Calculations on MoTeO6 [P-1] with DFT-r2SCAN yield a formation enthalpy of -1.48 eV atom⁻¹.
With PBEsol, Reuss's bound at 300 K, we obtain for MoTi₄C₄N [R-3m] a PBEsol-calculated K_Reuss at room temperature of 283 GPa.
Calculations on B2 MgAg [Pm-3m] with DFT-r2SCAN yield a solar absorptivity of a planar surface of 18 %, a −Re(ε)/Im(ε) at a wavelength of 633 nm of 0.47, a reflectance (633 nm) of 63 %, a daylight transmittance at a film thickness of 10 nm of 19 %, a reflectance difference between polarizations at 633 nm of 0 points and a ratio of the second-largest to the largest principal plasma energy of 1.
With r2SCAN+U, we obtain for MoNaF₆ [C2/m] a formation enthalpy of -2.80 eV atom⁻¹.
Calculations on ArHfCl3 [P63/mmc] with r2SCAN+rVV10 yield a transparency bandwidth above the lowest plasmon energy of 3.22 eV, an energy width of the hyperbolic regime of 2.05 eV, a chroma of 47, a lightness index L* of 59, an a* of 2 and a colour coordinate b* of 47.
Calculations on tungsten dioxydiiodide (WO₂I₂) [Imm2] with r2SCAN+rVV10 yield a net spin moment of 0.00 Bohr magnetons per atom.
With anisotropic Eliashberg theory in PBEsol, we obtain for Al₂YSrSi₂ [P6₃/mmc] a superconducting transition temperature from anisotropic Eliashberg theory of 0.0 K.
Calculations on Sn₂K₂O₃ [R-3m] with DFT-r2SCAN yield an effective electron mass m_n* in the direction of lowest mass of 0.89 m0, an electron effective mass in the heaviest direction of 0.91 m0, an electron density-of-states effective mass of 0.83 m0, a splitting between the lowest and next conduction bands at the conduction band minimum of 0.96 eV, a minimum interband spacing to the next-higher band over near-edge electron states of 0.68 eV and a hole effective mass in the lightest direction of 7.01 m0.
With DFT-r2SCAN, we obtain for Zn₂Th [P6/mmm] a solar absorptivity of a planar surface of 35 %, a −Re(ε)/Im(ε) at a wavelength of 555 nm of 0.75, a reflectance (555 nm) of 71 %, a daylight transmittance at a film thickness of 10 nm of 18 %, a reflectance difference between polarizations at 555 nm of 8 points and a ratio of the second-largest to the largest principal plasma energy of 0.83.
Calculations on GaCuZr [P6₃/mmc] with DFT-r2SCAN yield a mass density of 7.54 g cm⁻³, a signed distance to the hull of all other phases (positive above) of 24 meV/atom, a cohesive energy of the solid of 4.62 eV atom⁻¹ and a density of states at the Fermi level of 0.75 per eV per atom.
With DFT-r2SCAN, we obtain for TiSiS [P4/nmm] a formation enthalpy of -1.07 eV atom⁻¹.
With DFT-r2SCAN, we obtain for Zr2SnH [I4/mcm] a V/N of 17.6 Å³/atom.
Calculations on VNb₂N₅ [Cmcm] with DFT-r2SCAN yield a formation enthalpy of -0.88 eV atom⁻¹.
Calculations on Ba₃Ge₂O₄Te₃ [R3m] with an independent-particle absorption spectrum (r2SCAN, shifted to HSE06's gap) yield a birefringence Δn at 589 nm of 0.365, a real refractive index (589 nm) of 2.32 and a calculated blueshift of the optical absorption onset from the electronic band gap of 0.14 eV.
Calculations on thallium hexachlorostannate (Tl₂SnCl₆) [Fm-3m] (temperature: 600, doping: 21) with scattering in proportion to the density of states in r2SCAN with spin-orbit coupling yield a Seebeck coefficient α with DOS-proportional scattering at a p-type doping level of 10²¹ cm⁻³ and 600 K of 180 uV/K.
With r2SCAN+rVV10, we obtain for NaGeI3 [R3c] a bulk modulus B of 11 GPa.
Calculations on Rh₂MgSc [Fm-3m] with DFT-r2SCAN yield a mass density of 7.32 g cm⁻³, a cohesive energy of the solid of 4.99 eV atom⁻¹ and a density of states at the Fermi level of 0.413 per eV per atom.
Calculations on Y3ThIrI5 [Cm] with r2SCAN+rVV10 yield a calculated band gap E_g of 0.00 eV.
Calculations on Cu2BeSiS4 [I-42m] with DFT-r2SCAN yield a mass density of 3.66 g cm⁻³, a signed distance to the hull of all other phases (positive above) of 35 meV/atom and a cohesive energy of the solid of 4.21 eV atom⁻¹.
Calculations on LaSr₂H₇ [Immm] with DFT-HSE06 yield a calculated direct gap E_g^dir of 2.97 eV.
Calculations on Sc3ZrC3 [R3c] with r2SCAN+rVV10 yield a V/N of 13.4 Å³/atom.
With PBEsol, with HSE06's band energies, we obtain for RbKZnPb [P21/m] (carriers: electrons) an electron mobility μ_e along the most favorable axis, from full electron–phonon matrix elements of 120 cm²/Vs, a product of the electron mobility and the 3/2 power of the relative DOS effective mass of 56 cm²/Vs, an electron momentum scattering time of 31 fs, a magnitude of the Seebeck coefficient at an electron concentration of 10¹⁸ cm⁻³ in that model of 430 uV/K, a relative contribution of acoustic phonons to the resistivity for conduction electrons, to the nearest 5 per cent of 5 % and a conduction-band density-of-states mass from the HSE06 band structure of 0.74 m0.
With DFT-HSE06, we obtain for LiInSe [Aem2] a calculated direct gap E_g^dir of 1.67 eV.
With DFT-PBEsol, we obtain for Pd₂MgNa [P4/mmm] an electrical resistivity at 300 K of 2.9 μΩ·cm.